Calculated properties

compound; symmetry; functional; result
Ir2Sr3As4; C2/m; DFT-r2SCAN; "closest Ir–As contact distance 2.43 Å; closest Sr–As contact distance 3.05 Å"
Ag3AsS4; I-42m; DFT-r2SCAN; centroid of the occupied S 3p PDOS (E_VBM = 0) -3.17 eV
BaAu2; I41/amd; DFT-r2SCAN; "mean atoms-in-molecules (AIM) charge on Ba 1.39 e; mean atoms-in-molecules (AIM) charge on Au -0.70 e"
Al3ZnZr2; R-3m; DFT-r2SCAN; "per-atom electron population of the occupied Zr(4d) states 3.2; occupied Zr 4d band center relative to the Fermi level -1.58 eV; per-atom electron population of the occupied Zn(3d) states 9.9; occupied Zn 3d band center relative to the Fermi level -7.61 eV; per-atom electron population of the occupied Al(3p) states 2.5; occupied Al 3p band center relative to the Fermi level -3.39 eV"
AgPt2Sr4; R-3m; DFT-r2SCAN; "closest Sr–Pt contact distance 3.18 Å; closest Sr–Ag contact distance 3.24 Å"
BaCaSn3; Cmce; DFT-r2SCAN; "ε_2^inter(0.5 eV) 13; ε_2^inter(0.75 eV) 17; ε_2^inter(1 eV) 19; ε_2^inter(1.25 eV) 18; ε_2^inter(1.5 eV) 22; ε_2^inter(2 eV) 23"
Ir2Ca2Ge; C2/c; DFT-r2SCAN; "Re ε_r at 633 nm wavelength 6.7; Im(ε) at 633 nm 13"
ScZnCsSe3; Cmcm; DFT-r2SCAN; band gap E_g neglecting spin-orbit coupling (r2SCAN) 1.99 eV
Sn3Au2Ca; C2/m; DFT-r2SCAN; product of resistivity and electron mean free path along the least favourable axis 27.0 ×10⁻¹⁶ Ω m²
quadruple perovskite Cr4Mn3LaO12; -; r2SCAN+U; bulk modulus 218 GPa
Cr5Ba2S10; P-1; DFT-r2SCAN; "mean Bader basin volume V_Bader of Ba 26.4 Å³; mean Bader basin volume V_Bader of Cr 9.4 Å³; mean Bader basin volume V_Bader of S 24.4 Å³"
Ba3Pt2ZrO9; P63/mmc; DFT-r2SCAN; formation energy per atom -2.4 eV per atom